First-principles data

crystal & method & remark & energy of the segregated solute minus that at its most stable site in bulk Mo [eV] \\
\hline
N grain-boundary diffusion in bcc Mo, Σ9 (221)/[1$\bar{1}$0] symmetric tilt boundary & RPBE & the same calculation in r2SCAN missed its lab check & -2.21 \\